Simulation summary

1. lanthanum iridium germanide LaIrGe in P213: r²SCAN+D3(BJ)-ATM density of states within about 0.4 eV of the Fermi level 0.355 states/eV per atom
2. BaSr4Au2O8 in I4/mmm: DFT-HSE06 (remark: doubtful: two programs disagree under PBEsol) density 7.149 g/cm³
3. Ti2MnFe in Fm-3m, (110) surface, 8.3 Å film: DFT-r2SCAN (remark: doubtful) surface energy 2.08 J/m²
4. enargite-type Cu3SbS4, Cr replacing Cu (site 1 of 2), 1 out of 12: DFT-HSE06 (remark: doubtful: the cell isn't fully relaxed) substitution energy 2.03 eV
5. WC-type ZrTe, Hf replacing Zr, 1 out of 18: PET-OMAD-S (machine-learned potential) substitution energy 0.46 eV
6. K2Rb2OBr2 in I4/mmm, neutral K-on-Rb antisite, 35-atom supercell, referenced to the pure elements: SevenNet-0 (machine-learned potential) defect formation energy -0.01 eV
7. Hf2Pt2S3Se5 in Cm, sheet, 2 layers: r²SCAN+D3(BJ) (remark: doubtful) ionization potential 5.68 eV
8. sodium gallium oxide NaGaO2 in I-42d, (110)-oriented surface, thickness t = 7.3 Å: DFT-HSE06 electron affinity 2.68 eV
9. Al2In3As2Sb3 in R3m, Sn replacing Sb (site 1 of 3), 11.1% Sn-doped: DFT-r2SCAN lattice constant a 4.369 Å, lattice constant c 54.45 Å, mean distance from the doped site to its 4 nearest neighbours 2.741 Å, change in volume per atom -0.411 %
10. Sr3CaFePtO8 in Amm2: DFT-PBEsol (remark: doubtful: the cell and its end members may not have kept one structure) energy of mixing from Sr4FePtO8 and Ca4FePtO8 in the Cmmm structure 8.019 meV/atom
11. EuIn4 in C2/m: DFT-HSE06 calculated band gap 0.00 eV
12. beryllium selenide BeSe in P4/nmm, neutral vacant Be site, 64 atoms per supercell: r²SCAN+D3(BJ) mean outward shift of the defect site's first shell of neighbours -0.009 Å, largest shift of a host atom 0.050 Å
13. Ba2CdAsBi in Cmc21, (110)-oriented surface, thickness t = 9.1 Å: DFT-HSE06 calculated band gap 0.96 eV
14. n = 2 Ruddlesden–Popper Ti2Sr3O7, Mg replacing Ti, 1 out of 8: DFT-r2SCAN lattice constant a 3.919 Å, lattice constant c 20.34 Å, mean distance from the doped site to its 6 nearest neighbours 2.027 Å, change in volume per atom 0.857 %
15. TiTa2NbC4 in P4/mmm, (110) surface, 8.8 Å film: r²SCAN+SOC (remark: doubtful: it includes the strain energy of another functional's geometry) surface energy 1.59 J/m²
16. AlIn2NP2 in Imm2, (010)-oriented surface, thickness t = 5.9 Å: DFT-HSE06 ionization potential 4.69 eV
17. zirconium tantalum carbide Zr3Ta2C5 in C2/m: optB88-vdW density of states within about 0.4 eV of the Fermi level 0.263 states/eV per atom
18. potassium silver chloride K4AgCl5 in I4: PET-MAD-S 1.6 (machine-learned potential) volume 29.0 Å³ per atom
19. aluminum tin sulfide AlSnS2 in R-3m: HISS calculated band gap 0.00 eV
20. intermetallic W2Mo13 in P-1, (001)-oriented surface, thickness t = 12.8 Å: DFT-HSE06 (remark: doubtful: a label or description may not fit the structure that was computed) work function 3.78 eV
21. Ru4IrNiAl4 in P4mm, (110) surface, 8.3 Å film: DFT-r2SCAN mean distance to the nearest neighbour 2.508 Å, distance between the film's outermost nuclei 6.430 Å, shortest distance between two atoms 2.368 Å
22. Al2GaNiPd2Hf3 in Amm2, (010)-oriented surface, thickness t = 18.2 Å: DFT-PBEsol density of states within about 0.2 eV of the Fermi level 0.512 states/eV per atom
23. intermetallic ScZnIn in P63mc: MACE-MPA-0 (machine-learned potential) bulk modulus 72 GPa
24. rhodium boride Rh2B in Pnnm, (001)-oriented surface, thickness t = 7.9 Å: DFT-PBEsol surface energy 2.88 J/m²